Simulation summary

r2SCAN+U gives FeBO3 (Pnma) an electron effective mass for density of states calculations of 18 m₀, an effective conduction band density of states (300 K) of 1.9e+21 per cm³, an energy difference from the first conduction band to the next with the same spin of 0.00 eV, an effective mass (holes) of 1.5 m₀, a hole density-of-states effective mass of 1.8 m₀ and an effective density of states at the valence band edge at 300 K of 6e+19 per cm³.

r2SCAN+rVV10 predicts that Rb2Se3 (Cmc2_1, orthorhombic) has an electron effective mass for density of states calculations of 0.83 m₀, an effective conduction band density of states (300 K) of 1.9e+19 per cm³, an energy difference between the first and second conduction bands of 1.06 eV, an effective mass (holes) of 2.4 m₀, a hole density-of-states effective mass of 4.1 m₀ and an effective density of states at the valence band edge at 300 K of 2.1e+20 per cm³.

DFT (r2SCAN) predicts that Cu3SbS3 (P212121) has an electron effective mass for density of states calculations of 3.0 m₀, an effective conduction band density of states (300 K) of 1.3e+20 per cm³, an energy difference between the first and second conduction bands of 0.00 eV, an effective mass (holes) of 1.5 m₀, a hole density-of-states effective mass of 1.7 m₀ and an effective density of states at the valence band edge at 300 K of 5.8e+19 per cm³.

r2SCAN+U predicts that iron(III) tantalate (FeTaO4) (P2/c, monoclinic) has an electron effective mass for density of states calculations of 16 m₀, an effective conduction band density of states (300 K) of 1.6e+21 per cm³, an energy difference from the first conduction band to the next with the same spin of 0.00 eV, an effective mass (holes) of 2.3 m₀, a hole density-of-states effective mass of 4.2 m₀ and an effective density of states at the valence band edge at 300 K of 2.1e+20 per cm³.

DFT (r2SCAN) predicts that Rb2In2SnO6 (C2/m, monoclinic) has an electron effective mass for density of states calculations of 0.34 m₀, an effective conduction band density of states (300 K) of 5.1e+18 per cm³, an energy difference between the first and second conduction bands of 3.21 eV, an effective mass (holes) of 3.9 m₀, a hole density-of-states effective mass of 8.3 m₀ and an effective density of states at the valence band edge at 300 K of 6e+20 per cm³.

r2SCAN+rVV10 gives Cs2PbBr3Cl (Immm, orthorhombic) an electron effective mass for density of states calculations of 1.1 m₀, an effective conduction band density of states (300 K) of 2.8e+19 per cm³, an energy difference between the first and second conduction bands of 0.16 eV, an effective mass (holes) of 0.34 m₀, a hole density-of-states effective mass of 1.0 m₀ and an effective density of states at the valence band edge at 300 K of 2.6e+19 per cm³.

DFT (r2SCAN) predicts that LaBiO3 (P2_1/c, monoclinic) has an electron effective mass for density of states calculations of 0.76 m₀, an effective conduction band density of states (300 K) of 1.7e+19 per cm³, an energy difference between the first and second conduction bands of 1.06 eV, an effective mass (holes) of 3.0 m₀, a hole density-of-states effective mass of 4.3 m₀ and an effective density of states at the valence band edge at 300 K of 2.2e+20 per cm³.

r2SCAN+U predicts that TlCoInF6 (C2/m, monoclinic) has an electron effective mass for density of states calculations of 3.0 m₀, an effective conduction band density of states (300 K) of 1.3e+20 per cm³, an energy difference from the first conduction band to the next with the same spin of 0.01 eV, an effective mass (holes) of 12 m₀, a hole density-of-states effective mass of 12 m₀ and an effective density of states at the valence band edge at 300 K of 1e+21 per cm³.

r2SCAN+rVV10 gives C12H16Cl3Cu3N4 (P-1, triclinic) an electron effective mass for density of states calculations of 6.3 m₀, an effective conduction band density of states (300 K) of 4e+20 per cm³, an energy difference between the first and second conduction bands of 0.00 eV, a hole density-of-states effective mass of 23 m₀, an effective density of states at the valence band edge at 300 K of 2.8e+21 per cm³ and an energy offset between the first and second valence bands of 0.00 eV.

DFT (r2SCAN) predicts that LaCeTaN4 (Cmcm) has an electron effective mass for density of states calculations of 1.1 m₀, an effective conduction band density of states (300 K) of 3e+19 per cm³, an energy difference between the first and second conduction bands of 0.13 eV, an effective mass (holes) of 0.73 m₀, a hole density-of-states effective mass of 2.3 m₀ and an effective density of states at the valence band edge at 300 K of 8.6e+19 per cm³.

DFT (r2SCAN) predicts that SrAg2F4 (Cmmm, orthorhombic) has an electron effective mass for density of states calculations of 0.45 m₀, an effective conduction band density of states (300 K) of 7.7e+18 per cm³, an energy difference between the first and second conduction bands of 4.53 eV, an effective mass (holes) of 2.5 m₀, a hole density-of-states effective mass of 5.6 m₀ and an effective density of states at the valence band edge at 300 K of 3.3e+20 per cm³.

r2SCAN+rVV10 predicts that Fr2SeI4 (I4/mmm, tetragonal) has an electron effective mass for density of states calculations of 3.0 m₀, an effective conduction band density of states (300 K) of 1.3e+20 per cm³, an energy difference between the first and second conduction bands of 0.78 eV, an effective mass (holes) of 6.7 m₀, a hole density-of-states effective mass of 10 m₀ and an effective density of states at the valence band edge at 300 K of 8e+20 per cm³.